PBEsol run on Ge at the Σ13 (320)[001] symmetric tilt grain boundary in fcc Cu, one solute atom per 0.69 nm² (remark: only its sign in r2SCAN was checked against measurements) finished: Rice-Wang change in work of separation per solute atom, solute at its most stable site on either fracture surface (negative if embrittling) = -0.66 eV
r2SCAN run on V at the Mo/β-Si3N4 coincidence phase boundary, (110) plane of Mo against (0001) plane of β-Si3N4, solute coverage 1 atom per 1.05 nm², 15:2 coincidence cell, 19.5° rotation, Si3N4 strained 3.6% and 1.5% (remark: this method missed its lab check; an idealized interface, with no sites tried inside the Si3N4; the fracture surfaces are metastable; the parted face has a broken bond, near which the guest sits; includes a transfer of charge that parted faces wouldn't have) finished: Rice-Wang change in work of separation per solute atom, solute on the Si3N4 fracture surface (negative if embrittling) = -2.02 eV, W_sep(segregated) − W_sep(clean) per unit area, solute on the Si3N4 fracture surface = -0.31 J m-2
RPBE run on C54 TiSi2(001)/bcc Ta(110) coincidence interface with Al at a substitutional Ti site, area per solute atom 1.18 nm², surface unit cell ratio 6:15, rotation angle 10.7°, Ta strain 1.6% and 0.2%, axis convention a < b < c (remark: the same calculation in r2SCAN missed its lab check; an idealized interface, with no sites tried inside the Ta; the conductor would break within itself first) finished: ΔW_sep per solute atom (Rice-Wang), solute on the Ta fracture surface, negative for embrittlement = -0.05 eV
PBEsol run on cobalt impurity at the CSL Σ9 (114)[1-10] symmetric tilt boundary in fcc iridium, area per solute atom of 1.25 nm² (remark: only its sign in r2SCAN was checked against measurements; the parted cell's thin grains changed as it relaxed) finished: Rice-Wang change in work of separation per solute atom, solute at its most stable site on either fracture surface (negative if embrittling) = -0.12 eV